Crystal; Symmetry; System; Functional; Electron band mass [m_e]
O₆Ti₂Zr; C2; ε_biax = -0.75% in the (100) plane; DFT (PBEsol); 1.29